Calculated properties

## Al substituting for Cu at the coincidence interface of Al-terminated θ-CuAl2(001) with N-terminated WC-type TaN(0001), single antisite per 1.08 nm², domain-matched 3:15 in surface cells, rotated 15°, residual strain of 0.1% and -3.7% in the TaN
RPBE results
remark: the same calculation in r2SCAN missed its lab check; an idealized interface, with no sites tried inside the TaN; the conductor would break within itself first; the fracture surfaces are metastable
per-antisite change in the ideal work of separation (Rice–Wang), CuAl2 fracture surface, negative if embrittling: -0.05 eV